{"formula": "Ta3Co4Ge2Si2", "sg": "Immm", "xc": "r²SCAN", "volume [Å³/atom]": 13.2}
{"formula": "Sr₂Pt₃Zn₆", "case": "slab model of the (101̄0) surface, about 13 Å thick (on the ordered crystal's own axes)", "xc": "LDA", "work function [eV]": 3.62}
{"formula": "Y5Si3", "sg": "P63/mcm", "case": "Cd substituting for Si, 1 in 18", "xc": "r²SCAN+SOC", "density of states within about 0.4 eV of the Fermi level [states/eV per atom]": 0.612}
{"formula": "Sc₄Sb₂PS", "sg": "P2/m, monoclinic", "case": "Sb_S[0], 32-atom cell", "xc": "HSE06", "density of states within about 0.4 eV of the Fermi level [states/eV per atom]": 0.232}